r2SCAN+U gives BaF<sub>5</sub>Ru (P2<sub>1</sub>2<sub>1</sub>2<sub>1</sub>, No. 19) an average volume per atom of 14.3 A^3/atom.
r2SCAN+U predicts that BaCoInO<sub>4</sub> (C2/c, No. 15) has a net magnetic moment μ of 0.00 μ_B/atom.
DFT-PBEsol gives Y2Fe3Ru (R-3m) a K<sub>0</sub> of 134 GPa.
DFT-r2SCAN gives F<sub>3</sub>Sc (P-62c, No. 190) an electronic part of the relative permittivity at the r²SCAN level of 1.99.
DFT-r2SCAN predicts that AlF<sub>7</sub>Mn (Imma, No. 74) has an average discharge voltage to a 1.5 V cutoff vs. Li metal of 3.19 V, a lithium storage capacity with a lower cutoff voltage of 1.5 V of 499 mAh/g and a volume expansion on discharge to 1.5 V vs. Li metal of 14 %.
r2SCAN+rVV10 predicts that O<sub>6</sub>Pb<sub>2</sub>Ti (Pbcn, No. 60) has a calculated VBM–CBM gap of 1.21 eV.
DFT-r2SCAN predicts that Fe<sub>2</sub>S<sub>4</sub>V (P-3m1, No. 164) has a density ρ of 3.50 g/cm^3, a decomposition energy (negative if stable) of 50 meV/atom, an E<sub>coh</sub> per atom of 4.43 eV/atom and a N(E<sub>F</sub>) of 0.65 per eV per atom.
DFT-r2SCAN predicts that CuO<sub>5</sub>Sb<sub>2</sub>Sr (P-31m, No. 162) has a net magnetic moment μ of 0.00 μ_B/atom.
RPBE predicts that BiCo<sub>2</sub>Hf (Fm-3m, No. 225) (compare: mixture) has a GGA-RPBE atomic volume of 16.95 A^3/atom, a ΔE<sub>f</sub> (RPBE) of 0.058 eV/atom and a largest atomic magnetic moment calculated with the RPBE functional of 1.06 μ_B.
DFT-r2SCAN gives CaZnHf2N4 (R-3m) a formation energy from the elements of -1.35 eV/atom.
DFT-PBEsol predicts that a Co<sub>3</sub>Si(0 0 1) slab (Cmcm, No. 63) has a surface energy per unit area of 2.87 J/m².
DFT-r2SCAN predicts that AlGeMn<sub>6</sub>Ti<sub>4</sub> (R-3m, No. 166) has a formation energy from the elements of -0.24 eV/atom.